DFT results

Q: What does r2SCAN meta-GGA give for orthorhombic Rh₂Sb [No. 62]?
A: The resistivity temperature coefficient α at 300 K is 0.35 % per K, the resistivity ρ at T = 77 K is 13 μΩ·cm, the 8 nm wire resistivity at 300 K along the best of three axes is 71 μΩ·cm, the current-weighted average electron MFP ⟨ℓ⟩ at 300 K is 3.5 nm, the τ_Drude (300 K) is 12 fs and the κ_e (Wiedemann–Franz, 300 K) is 11 W/m-K.

Task: estimate the PBEsol+SOC result for Ca3PtAl3Ge2 [P-62m].
Answer: resistivity temperature coefficient α at 300 K 0.38 % per K, resistivity ρ at T = 77 K 3.7 μΩ·cm, 8 nm wire resistivity at 300 K along the best of three axes 54 μΩ·cm, current-weighted average electron MFP ⟨ℓ⟩ at 300 K 10 nm, τ_Drude (300 K) 16 fs and κ_e (Wiedemann–Franz, 300 K) 24 W/m-K

Q: What does PBEsol+SOC give for orthorhombic Ba₂Bi₃ [No. 71]?
A: The resistivity temperature coefficient α at 300 K is 0.34 % per K, the resistivity ρ at T = 77 K is 19 μΩ·cm, the 8 nm wire resistivity at 300 K along the best of three axes is 42 μΩ·cm, the current-weighted average electron MFP ⟨ℓ⟩ at 300 K is 3.8 nm, the τ_Drude (300 K) is 5.6 fs and the κ_e (Wiedemann–Franz, 300 K) is 8.9 W/m-K.

Task: estimate the r2SCAN meta-GGA result for trigonal C₂Hf₃N [No. 164].
Answer: resistivity temperature coefficient α at 300 K 0.48 % per K, resistivity ρ at T = 77 K 0.92 μΩ·cm, 8 nm wire resistivity at 300 K along the best of three axes 26 μΩ·cm, current-weighted average electron MFP ⟨ℓ⟩ at 300 K 16 nm, τ_Drude (300 K) 16 fs and κ_e (Wiedemann–Franz, 300 K) 72 W/m-K

Task: estimate the r2SCAN meta-GGA result for tetragonal Ge₂Nb₃ [No. 127].
Answer: resistivity temperature coefficient α at 300 K 0.36 % per K, resistivity ρ at T = 77 K 10 μΩ·cm, 8 nm wire resistivity at 300 K along the best of three axes 65 μΩ·cm, current-weighted average electron MFP ⟨ℓ⟩ at 300 K 2.7 nm, τ_Drude (300 K) 5.5 fs and κ_e (Wiedemann–Franz, 300 K) 11 W/m-K

Q: What does r2SCAN meta-GGA give for trigonal N₃Y₂Zr [No. 164]?
A: The resistivity temperature coefficient α at 300 K is 0.46 % per K, the resistivity ρ at T = 77 K is 1.4 μΩ·cm, the 8 nm wire resistivity at 300 K along the best of three axes is 37 μΩ·cm, the current-weighted average electron MFP ⟨ℓ⟩ at 300 K is 8.7 nm, the τ_Drude (300 K) is 10 fs and the κ_e (Wiedemann–Franz, 300 K) is 33 W/m-K.

Task: estimate the r2SCAN meta-GGA result for HfNiAu [I4mm].
Answer: resistivity temperature coefficient α at 300 K 0.35 % per K, resistivity ρ at T = 77 K 2.5 μΩ·cm, 8 nm wire resistivity at 300 K along the best of three axes 24 μΩ·cm, current-weighted average electron MFP ⟨ℓ⟩ at 300 K 12 nm, τ_Drude (300 K) 18 fs and κ_e (Wiedemann–Franz, 300 K) 53 W/m-K

Q: What does r2SCAN meta-GGA give for Mg2Ni3P [R-3m]?
A: The resistivity temperature coefficient α at 300 K is 0.39 % per K, the resistivity ρ at T = 77 K is 1.7 μΩ·cm, the 8 nm wire resistivity at 300 K along the best of three axes is 15 μΩ·cm, the current-weighted average electron MFP ⟨ℓ⟩ at 300 K is 7.3 nm, the τ_Drude (300 K) is 12 fs and the κ_e (Wiedemann–Franz, 300 K) is 46 W/m-K.

Q: What does r2SCAN meta-GGA give for PrZn5 [P6/mmm]?
A: The resistivity temperature coefficient α at 300 K is 0.35 % per K, the resistivity ρ at T = 77 K is 5.9 μΩ·cm, the 8 nm wire resistivity at 300 K along the best of three axes is 33 μΩ·cm, the current-weighted average electron MFP ⟨ℓ⟩ at 300 K is 6.3 nm, the τ_Drude (300 K) is 8.2 fs and the κ_e (Wiedemann–Franz, 300 K) is 25 W/m-K.

Q: What does r2SCAN meta-GGA give for orthorhombic AlPd₂Sr [No. 59]?
A: The resistivity temperature coefficient α at 300 K is 0.36 % per K, the resistivity ρ at T = 77 K is 1.9 μΩ·cm, the 8 nm wire resistivity at 300 K along the best of three axes is 19 μΩ·cm, the current-weighted average electron MFP ⟨ℓ⟩ at 300 K is 16 nm, the τ_Drude (300 K) is 21 fs and the κ_e (Wiedemann–Franz, 300 K) is 67 W/m-K.

Task: estimate the DFT (PBEsol) result for monoclinic B₃Nb [No. 15].
Answer: resistivity temperature coefficient α at 300 K 0.47 % per K, resistivity ρ at T = 77 K 1.1 μΩ·cm, 8 nm wire resistivity at 300 K along the best of three axes 26 μΩ·cm, current-weighted average electron MFP ⟨ℓ⟩ at 300 K 8.6 nm, τ_Drude (300 K) 13 fs and κ_e (Wiedemann–Franz, 300 K) 44 W/m-K

Q: What does r2SCAN meta-GGA give for orthorhombic NiScZn [No. 63]?
A: The resistivity temperature coefficient α at 300 K is 0.37 % per K, the resistivity ρ at T = 77 K is 2.4 μΩ·cm, the 8 nm wire resistivity at 300 K along the best of three axes is 21 μΩ·cm, the current-weighted average electron MFP ⟨ℓ⟩ at 300 K is 7.4 nm, the τ_Drude (300 K) is 13 fs and the κ_e (Wiedemann–Franz, 300 K) is 43 W/m-K.